{"compound": "indium gallium oxide (amorphous, 1 In per 1 Ga)", "system": "In atom (bonded to 6 O at 2.02 to 2.61 Å), quenched structure 3, no defects", "method": "LAK on r2SCAN geometries", "remark": "such values missed their lab check, which had only other elements; a learned potential made the glass", "quadrupole coupling C_Q of ¹¹⁵In [MHz]": -320}
{"compound": "Li-Si co-doped wurtzite GaN with 8.33% Li and 16.7% Si on the cation sites", "system": "fully relaxed, single Ga36Si8Li4N48 SQS", "method": "DFT-LDA", "remark": "not checked against measurements", "electromechanical coupling kt² [%]": 2.0}
{"compound": "Rh–Cl bond scission in RhCl* to give Rh* and Cl* on O-modified Rh(211) (7.5 O adatoms per nm²)", "system": "surface cell area 1.07 nm²", "method": "optB88-vdW//rev-vdW-DF2", "remark": "the same calculation in rev-vdW-DF2 missed its lab check on clean surfaces' barriers; the layer rearranges into a higher form than its reference, and a lower one may exist; the barrier may be far too high, as the path may not begin at the reactant's lowest pose; the surface itself rearranges", "activation barrier from the adsorbed reactant [eV]": 0.67}
{"compound": "OH-terminated α-cristobalite SiO2(101) bearing 4.9 single Si–OH groups per square nanometer", "system": "C atom (in C10H29N4Ta; bonded to 3 H and C; one of 3 alike) of reacted Ta(NtBu)(NMe2)3 (turned into C10H29N4Ta (with H2 from the slab, on O)), surface concentration Γ = 0.61 nm⁻²", "method": "r2SCAN ΔSCF on r2SCAN+rVV10 geometries", "remark": "its lab check passed, but had no case like this; other products may be lower", "core-level C 1s binding energy (from the vacuum level of the adsorbate-free surface, calibrated to one measured line) [eV]": 290.41}
{"compound": "H_i in a-In-Ga-Zn-O (In:Ga:Zn = 2:1:3)", "system": "site-averaged", "method": "r²SCAN", "remark": "a learned potential made the glass; not checked against measurements; the RPA puts such levels lower in energy; some of its traps are shallow in r2SCAN, and may ionise in a larger cell", "transition level below conduction band (+1/-1) [eV]": -0.92, "transition level below conduction band (+1/-1, after any downhill hop at each charge) [eV]": -0.92}
{"compound": "zinc-blende SiGe", "space_group": "F-43m", "system": "Pd on Si's site, an ordered alloy, net spin 1 μB at charge -1 and 0 μB at charge -2", "method": "HISS", "remark": "the spin is unsure; such values missed their lab check", "relaxation energy (charge -1, from the geometry of charge -2) [eV]": 0.18, "Huang Rhys factor (charge -1, from the geometry of charge -2)": 15, "effective phonon energy (charge -1, along the -1/-2 configuration coordinate) [meV]": 12, "relaxation energy (charge -2, from the geometry of charge -1) [eV]": 0.12, "Huang Rhys factor (charge -2, from the geometry of charge -1)": 13, "effective phonon energy (charge -2, along the -1/-2 configuration coordinate) [meV]": 9}
{"compound": "H_i in a-In-Ga-Zn-O (In:Ga:Zn = 1:3:6)", "system": "32 potential electron traps sampled, Fermi level at the conduction band bottom", "method": "r²SCAN", "remark": "a learned potential made the glass", "share of sites whose stable charge is +1 [%]": 100}
{"compound": "elementary step Ni(PF3)2* → Ni(PF3)* + PF3* on NiSi(111) with mixed Ni/Si termination", "method": "r2SCAN+rVV10//rev-vdW-DF2", "remark": "this method puts whole depositions too far uphill", "reaction energy (each species adsorbed separately) [eV]": -0.45}
{"compound": "SiH2Cl2_ad → SiHCl2_ad + H_ad on δ-Ni2Si (100) (Ni-terminated, axes b < a < c)", "method": "harmonic transition-state theory on optB88-vdW//rev-vdW-DF2", "remark": "the same calculation in rev-vdW-DF2 missed its lab check on barriers; it probably has a faster way to split", "log10 of the forward rate constant in s⁻¹ (200 °C)": 12.3, "log10 of the forward rate constant in s⁻¹ (300 °C)": 12.4, "log10 of the forward rate constant in s⁻¹ (400 °C)": 12.5, "log10 of the backward rate constant in s⁻¹ (300 °C, per site at unit coverages)": 11.7, "log10 of the reaction probability per collision from the gas (300 °C)": 0.0}
{"compound": "gas-phase electron-impact dissociative ionization YCl3 + e⁻ → Cl⁺ + YCl2 + 2e⁻", "method": "r2SCAN-D4//ωB97X-D3(BJ)", "remark": "not checked against measurements", "thermochemical threshold energy at 0 K [eV]": 18.35}
{"compound": "amorphous In-Ga-Zn-O (In:Ga:Zn = 5:1:3)", "system": "Zn atom (bonded to 4 O at 1.92 to 2.11 Å), quenched structure 4, no defects", "method": "LAK on r2SCAN geometries", "remark": "such values missed their lab check; a learned potential made the glass", "quadrupole coupling C_Q of ⁶⁷Zn [MHz]": 26.1}
{"compound": "O on N's site in a stack of amorphous Ta2O5 between TiN(001) electrodes with 5.2 more O per nm²", "system": "4.3 Å inside the electrode from interface 1, at a site bonded to 6 Ti, 8.6×10¹³ per cm²", "method": "HSE", "remark": "one site in one model; only its sign was checked against measurements", "shift of the electron barrier (positive if the effective work function rises) [eV]": 0.00}
{"compound": "ZrO2:Sr (3.12 cat%) in the monoclinic P21/c phase with compensating V_O on 1.56% of sites", "system": "εxx = εyy = -2% referred to the polar phase's (001) plane, this phase's own lowest-energy orientation, one SQS realization, Zr31SrO63", "method": "HSE06 on r2SCAN+rVV10 geometries", "remark": "not checked against measurements", "highest filled level relative to the polar Pca21 film's (aligned at the anions) [eV]": -0.08, "lowest empty level relative to the polar Pca21 film's (aligned at the anions) [eV]": 0.04}
{"compound": "cubic strontium titanate", "system": "Si replacing Ti", "method": "r²SCAN", "distance from the Si atom to its nearest neighbour, O (charge +2) [Å]": 1.68, "displacement of the Si atom from the lattice site (charge +2) [Å]": 0.27, "distance from the Si atom to its nearest neighbour, O (charge +1) [Å]": 1.77, "displacement of the Si atom from the lattice site (charge +1) [Å]": 0.08}
{"compound": "bare Cu(111)", "system": "reaction SiH(NMe2)3 → SiH(NMe2)2* + NMe2* (SiH(NMe2)3 = tris(dimethylamino)silane), 0.88 nm² cell, gas at 10 Pa", "method": "transition-state theory on rev-vdW-DF2//r2SCAN+rVV10", "remark": "this method missed its lab check on sticking probabilities; with estimated vibrations", "log10 of the rate constant of the reaction from the adsorbed state in s⁻¹ (250 °C)": 3.0}
{"compound": "bare Cu(111) versus methylated amorphous SiO2 (a model of SiOCH), with 2.8 Si-CH3 and 1.4 OH per nm²", "system": "initial uptake of HfI4 with no inhibitor, precursor at 10 Pa", "method": "transition-state theory on rev-vdW-DF2//r2SCAN+rVV10 (no better than guessing on published processes)", "remark": "this method missed its lab check on sticking probabilities; first steps on ideal surfaces, not a film's selectivity; one patch of a glass that a learned potential made; the slab may have a lower form; this approach missed its lab check on selectivity; uptake on Cu(111) may be too high", "log10 of the uptake rate on Cu(111) over that on SiOCH (150 °C)": 1.1, "log10 of the uptake rate on Cu(111) over that on SiOCH (250 °C)": 1.9, "log10 of the uptake rate on Cu(111) over that on SiOCH (350 °C)": 1.5}
{"compound": "gas-phase reaction Ti(NMe2)3(iPr-amd) → Ti(NMe2)3 + iPr-amd", "system": "iPr-amd: N,N'-diisopropylacetamidinato", "method": "a collision-limit estimate on PBE0-D3(BJ)", "remark": "not checked against measurements", "log10 of an upper bound on the high-pressure rate constant in s⁻¹ (200 °C)": -18.7, "log10 of an upper bound on the high-pressure rate constant in s⁻¹ (300 °C)": -11.7, "log10 of an upper bound on the high-pressure rate constant in s⁻¹ (400 °C)": -6.8}
{"compound": "Cu2O(100) with 5.6 bridging OH/nm² (model of native copper oxide)", "system": "reaction CoCp(CO)2 → Co(C5H5)(CO)* + CO (CoCp(CO)2 = dicarbonyl(cyclopentadienyl)cobalt), cell footprint 1.43 nm², gas pressure set to 10 Pa", "method": "transition-state theory on rev-vdW-DF2//r2SCAN+rVV10", "remark": "not checked against measurements; a structure isn't fully relaxed", "Arrhenius activation energy of desorption of the gaseous product (250 °C) [eV]": 0.45, "log10 of the rate constant of desorption of the gaseous product in s⁻¹ (250 °C)": 11.1}
{"compound": "pristine Mo(110)", "system": "reaction MoCl5 → MoCl4* + Cl* at a full inhibitor layer of benzaldehyde (bound by benzaldehyde → C7H5O* + ½ H2; 2.0 per nm²), less one molecule per cell,, cell footprint 1.54 nm², gas pressure set to 10 Pa", "method": "transition-state theory on optB88-vdW//r2SCAN+rVV10", "remark": "not checked against measurements; an upper limit; other bonds change too; with estimated vibrations", "log10 of the net rate per site in s⁻¹, ignoring competing reactions (250 °C)": 4.1, "log10 of the net rate per site in s⁻¹, ignoring competing reactions (400 °C)": 4.1, "log10 of the net rate per site in s⁻¹, ignoring competing reactions (550 °C)": 4.0}
{"compound": "loss of H⁺ from the neutral complex [MnO3(OH)] to give [MnO4]⁻ in water", "method": "PBE0-D3(BJ)/SMD//B3LYP-D4 with no outer waters and a literature proton hydration energy", "remark": "the same calculation in ωB97M-V/SMD missed its lab check; the method's mean absolute error on like measurements is 4.1 log units", "pKa at 25 °C": -7.3}
{"compound": "amorphous WO3 with 4.1 OH per nm² (a model of tungsten's native oxide)", "system": "reaction O-H* + MoO2Br2 → O-MoO2Br* + HBr, 1.46 nm² cell, gas at 10 Pa", "method": "transition-state theory on ωB97M-V//r2SCAN+rVV10", "remark": "r2SCAN+rVV10 missed its lab check on sticking probabilities; one patch of a glass that a learned potential made", "Arrhenius activation energy of the reaction from the adsorbed state (250 °C) [eV]": 0.68, "log10 of the rate constant of the reaction from the adsorbed state in s⁻¹ (250 °C)": 5.6, "log10 of the reverse rate constant in s⁻¹ (250 °C)": 8.8, "log10 of the reaction probability per collision (250 °C)": -5.4}
{"compound": "H interstitial in amorphous In-W-O (In:W = 14:1)", "system": "number of atoms: 156, sample index: 1", "method": "HSE", "remark": "a learned potential made the glass; not checked against measurements; the RPA puts such levels lower in energy", "transition level below conduction band (+1/-1, between each charge's most stable site, counting only the hydride at -1) [eV]": -1.36, "transition level below conduction band (+1/-1, between each charge's most stable site) [eV]": -0.97}
{"compound": "atomic H adsorbed on Al/Ni-terminated NiAl(110) precovered with 6.4 Al(CH3) per nm²", "system": "surface cell area 0.94 nm²", "method": "r2SCAN+rVV10//rev-vdW-DF2", "remark": "the same calculation in rev-vdW-DF2 missed its lab check on clean surfaces", "formation energy (against H2(g)) [eV]": -0.19, "change in adsorption energy from the clean surface (positive if weaker) [eV]": 0.26}
{"compound": "freestanding (011)-oriented HfO2 thin film 8 cation layers thick, cut from the ferroelectric orthorhombic Pca2_1 phase", "system": "polar axis: c, biaxial strain: -1.5%, adsorbates: none, face labels: by as-cut polarization", "method": "r2SCAN+rVV10", "remark": "not checked against measurements; the film left that phase as it relaxed, and what it became depends on the search", "mean cation Bader charge in cation layer 1 (counted from the polarization's positive face) [e]": 2.60, "mean cation Bader charge in cation layer 2 (counted from the polarization's positive face) [e]": 2.63, "mean cation Bader charge in cation layer 3 (counted from the polarization's positive face) [e]": 2.64, "mean cation Bader charge in cation layer 4 (counted from the polarization's positive face) [e]": 2.64, "mean cation Bader charge in cation layer 5 (counted from the polarization's positive face) [e]": 2.64, "mean cation Bader charge in cation layer 6 (counted from the polarization's positive face) [e]": 2.64}
{"compound": "gas-phase reaction Rh(CH2CHCH2)3 → Rh(CH2CHCH2)2 + CH2CHCH2", "method": "a collision-limit estimate on ωB97M-V//PBE0-D3(BJ) with Lindemann falloff", "remark": "not checked against measurements; unsure, as CCSD(T) disagrees", "log10 of an upper bound on the rate constant in s⁻¹ (300 °C, in 100 Pa of N2)": 1.0}
{"compound": "gas-phase dissociative ionization e⁻ + MoCp2Cl2 → MoCpCl2 + Cp⁺ + 2 e⁻", "method": "PBE0-D3(BJ)//ωB97X-D3(BJ)", "remark": "not checked against measurements", "thermochemical threshold energy at 0 K [eV]": 10.70}
{"compound": "attack of HF2⁻ on SiF3-CH2SiH3 (a cluster representing SiC or SiCO) with Si–C cleavage in water", "system": "3 additional explicit water molecules, 1 M etchant, associative mechanism", "method": "PBE0-D3(BJ)/SMD//B3LYP-D4", "remark": "this method missed its lab check", "Gibbs energy of the reactant complex relative to the separated reactants (25 °C) [kJ/mol]": 30.3, "Gibbs energy of the first transition state relative to the separated reactants (Si-F forms, 25 °C) [kJ/mol]": 36.9, "Gibbs energy of the first intermediate relative to the separated reactants (adduct, 25 °C) [kJ/mol]": 5.9, "Gibbs energy of the second transition state relative to the separated reactants (Si-F forms and H transfer, 25 °C) [kJ/mol]": 39.1, "Gibbs energy of the second intermediate relative to the separated reactants (adduct, 25 °C) [kJ/mol]": 32.3, "Gibbs energy of the third transition state relative to the separated reactants (Si-C breaks and 3 H transfers, 25 °C) [kJ/mol]": 110.3}
{"compound": "gas-phase reaction NHNH → H2 + N2", "method": "optB88-vdW//PBE0-D3(BJ)", "remark": "not checked against measurements", "reaction enthalpy at 298 K [kJ/mol]": -184.2}
{"compound": "adsorbate-free Si(001)-(2x1)", "system": "band of the scissor of BH2 bonded to Si (one mode per cell) at the reacting site after the step BH3(g) → BH2* + H* (at the two atoms of one dimer (bare Si and bare Si)), cell area 2.4 nm²", "method": "rev-vdW-DF2", "remark": "the product may have lower forms", "harmonic wavenumber [cm-1]": 1070}
{"compound": "bixbyite yttrium oxide", "system": "P at an interstitial site", "method": "HSE", "remark": "a lower state may be missing; an unsure finite-size correction; the host's gap may be too narrow; this method missed its lab check", "transition level above valence band (+5/+3) [eV]": 2.29, "transition level below conduction band (+5/+3) [eV]": 3.37}
{"compound": "amorphous In-Ga-Zn-O (In:Ga:Zn = 3:1:1)", "system": "O atom (neighbours In at 2.09 Å (which has 5 O), In at 2.11 Å (6 O), In at 2.14 Å (6 O)), quenched structure 4, no defects, broadening of 1 eV, energy axis shifted so the ZnO peak matches experiment", "method": "r2SCAN with half a core hole", "remark": "not checked against measurements; a learned potential made the glass", "peak cross-section of the O K-edge absorption (1st of 2 peaks) [Mb]": 1.01, "peak cross-section of the O K-edge absorption (2nd of 2 peaks) [Mb]": 1.10}
{"compound": "amorphous In-Ga-Zn oxide (In:Ga:Zn = 5:1:6)", "system": "In atom (bonded to 5 O; 3.91 Å from the defect) at an O vacancy holding one H (charge +1; as H on metal; the missing O was bonded to 2 In and 2 Zn; nearest metals Zn at 2.2 Å, In at 2.2 Å, Zn at 2.6 Å, Zn at 2.6 Å and In at 2.7 Å)", "method": "HSE06 on r2SCAN geometries", "remark": "such values missed their lab check, which had only other elements; a learned potential made the glass", "quadrupole coupling C_Q of ¹¹⁵In [MHz]": 207}